We ran LDA on SrMgAu₂Si₂ (P-3m1, no. 164) and found that its atomic volume is 19 Å³/atom.
When PdGa₇ (Fm-3m, no. 225) is calculated with SG4, the atomic volume is 16 Å³/atom.
When ZrTiRh (P4/nmm, no. 129) is calculated with BLYP, the theoretical bandgap is 0.0 eV.
We ran AM05 on Sn₂Ge₄SiC (Fmm2, no. 42) and found that its theoretical bandgap is 0.0 eV.